Calculated properties

We ran PBE+D3(BJ) on a 2D sheet of As2Se3 in C2/m (2 ML) and found that its IP is 5.12 eV.
We ran LDA+U on a 2D sheet of CdCl2-type Cl2Ni (1L nanosheet) and found that its magnetization M is 0.67 Bohr magnetons per atom.